Simulation summary

Q: What does HSE06 give for Mg on B's site in BN (F-43m) (charge 0, spin 1/2, about C3v symmetry, nucleus: B with 4 N at 1.50 to 1.59 Å, 3.23 Å from the atom with the most spin, mean of 6 alike) (remark: in a test radical the isotropic part was over 25% off the all-electron value)?
A: The ¹¹B isotropic HFCC is -1.83 MHz and the b(¹¹B) (A∥ = a + 2b) is 0.38 MHz.